Calculated properties

WSSe [#160], 2D sheet, 1 layer by PET-MAD-S 1.6+D3(BJ) (machine-learned potential) -> energy of cleavage 0.48 J m-2
HfTiSe₂Te₂ [#6], 2D sheet, 1 layer by rev-vdW-DF2 -> energy of cleavage 0.35 J m-2
Hf₂S₃Se [#8], 2D sheet, 3 layers by rVV10 -> energy of cleavage 0.39 J m-2
MnBiSbTe₄ [#160], 2D sheet, 2 layers by PBE+D3(BJ) -> energy of cleavage 0.46 J m-2
SiSSe [P3m1], sheet, 1 layer by optB86b-vdW -> energy of cleavage 0.35 J m-2
PbSnNF [#25], 2D sheet, 1 layer by rev-vdW-DF2 -> energy of cleavage 0.65 J m-2
PdTaNbSe6 [Cm], sheet, 2 layers by rVV10 -> energy of cleavage 0.45 J m-2
LiSbO₂ [#99], 2D sheet, 1 layer by DFT-LDA -> energy of cleavage 0.33 J m-2
Li4OI2 [I4/mmm], sheet, 2 layers by PBE+D3(BJ) -> energy of cleavage 0.41 J m-2
I-Cu₂WS₄, 2D sheet, 4 layers by r2SCAN+D3(BJ) -> energy of cleavage 0.38 J m-2
BiSbSeTe₂ [#10], 2D sheet, 2 layers by PBE+D3(BJ) -> energy of cleavage 0.43 J m-2
BiNbC₂ [#160], 2D sheet, 3 layers by PBE+D3(BJ) -> energy of cleavage 0.61 J m-2
GeSb₂SeTe₃ [#160], 2D sheet, 1 layer by DFT-LDA -> energy of cleavage 0.39 J m-2
WMoTe₄ [#8], 2D sheet, 1 layer by PET-OMat-S+D3(BJ) (machine-learned potential) -> energy of cleavage 0.57 J m-2
CdI2-type HfS₂, 2D sheet, 1 layer by DFT-LDA -> energy of cleavage 0.20 J m-2
Bi2Sb2Se3Te3 [Pm], sheet, 1 layer by PBE+D3(BJ) -> energy of cleavage 0.45 J m-2